DFT results

an isolated pair of neutral He and Tc atoms, lowest electronic state found | scalar-relativistic r2SCAN | HOMO energy at 2.2 Å -3.48 eV | HOMO energy at 2.4 Å -3.48 eV | HOMO energy at 2.6 Å -3.50 eV
isolated neutral Cr–Sn atom pair, lowest electronic state found | scalar-relativistic r2SCAN | HOMO energy at 0.3 Å -5.25 eV | HOMO energy at 0.35 Å -5.72 eV | HOMO energy at 0.4 Å -5.72 eV | HOMO energy at 0.45 Å -5.80 eV | HOMO energy at 0.5 Å -5.73 eV | HOMO energy at 0.6 Å -4.54 eV
isolated neutral Be–In atom pair, lowest electronic state found | scalar-relativistic r2SCAN | HOMO energy at 1.5 Å -5.07 eV | HOMO energy at 1.6 Å -4.90 eV | HOMO energy at 1.8 Å -4.61 eV | HOMO energy at 2 Å -4.30 eV | HOMO energy at 2.2 Å -4.04 eV | HOMO energy at 2.4 Å -3.83 eV
isolated neutral Li–K atom pair, lowest electronic state found | scalar-relativistic r2SCAN | HOMO energy at 0.6 Å -2.72 eV | HOMO energy at 0.7 Å -3.81 eV | HOMO energy at 0.8 Å -3.80 eV | HOMO energy at 0.9 Å -3.70 eV | HOMO energy at 1 Å -3.59 eV | HOMO energy at 1.1 Å -3.51 eV
an isolated pair of neutral Ag atoms, lowest electronic state found | scalar-relativistic r2SCAN | HOMO energy at 0.8 Å -6.18 eV | HOMO energy at 0.9 Å -6.70 eV | HOMO energy at 1 Å -4.48 eV | HOMO energy at 1.1 Å -5.28 eV | HOMO energy at 1.2 Å -4.66 eV | HOMO energy at 1.3 Å -4.32 eV
an isolated pair of neutral Ni and Rh atoms, lowest electronic state found | scalar-relativistic r2SCAN | HOMO energy at 1.3 Å -3.52 eV | HOMO energy at 1.4 Å -3.62 eV | HOMO energy at 1.5 Å -4.01 eV | HOMO energy at 1.6 Å -4.27 eV | HOMO energy at 1.8 Å -4.11 eV | HOMO energy at 2 Å -4.30 eV
isolated neutral He–Bi atom pair, lowest electronic state found | scalar-relativistic r2SCAN | HOMO energy at 0.35 Å -5.93 eV | HOMO energy at 0.4 Å -5.87 eV | HOMO energy at 0.45 Å -5.86 eV | HOMO energy at 0.5 Å -5.85 eV | HOMO energy at 0.6 Å -5.78 eV | HOMO energy at 0.7 Å -5.55 eV
isolated neutral Ne–Hg atom pair, lowest electronic state found | scalar-relativistic r2SCAN | HOMO energy at 1.2 Å -2.69 eV | HOMO energy at 1.3 Å -3.11 eV | HOMO energy at 1.4 Å -3.67 eV | HOMO energy at 1.5 Å -4.25 eV | HOMO energy at 1.6 Å -4.78 eV | HOMO energy at 1.8 Å -5.59 eV